Formula & Space group & System & Method & Remark & Result \\
\hline
Ti₂C (dititanium carbide) & Fd3̄m, no. 227 & substitutional arsenic on the titanium site, 1 of 32 replaced & HSE06 & - & substitution energy 3.46 eV \\
CS₄Sc₈ & R3̄m, no. 166 & - & TM & doubtful: it includes the strain energy of another functional's geometry & energy of formation -1.37 eV/atom \\
CdK₂N₁₂ & C2/m, no. 12 & neutral interstitial oxygen, 45-atom cell, chemical potentials of the pure elements & r2SCAN & doubtful: it includes the strain energy of another functional's geometry & defect formation energy -0.12 eV \\
Cu₂GdGe₂ & I4/mmm, no. 139 & - & PBEsol & - & density of states within about 0.2 eV of the Fermi level 0.273 states/eV per atom; spin polarisation near the Fermi level -11.39 %; shear modulus (Hill average) 62.04 GPa; Young's modulus (Hill average) 157.0 GPa; elastic constant C11 191.7 GPa; elastic constant C12 54.35 GPa \\
Fe₃Pd₂Pt & Pmmm, no. 47 & (110) surface plane, 4.3 Å thick film & PBEsol & - & work function 4.96 eV \\
BBaF₂GaO₃ & P6₃/m, no. 176 & substitutional zinc on the gallium site, 1 of 6 replaced & r2SCAN & - & lattice constant a 4.904 Å; lattice constant c 9.566 Å; mean distance from the doped site to its 5 nearest neighbours 1.963 Å; change in volume per atom 0.297 % \\
Cl₆Cu₂Mo & R3, no. 146 & two-dimensional structure, N = 2 layers & vdW-DF2 & - & net moment 0.22 μB/atom \\
Br₆CrCs₂Li & P3̄m1, no. 164 & (101̄0) surface plane, 19.3 Å thick film & mBEEF & - & ionization energy 6.10 eV \\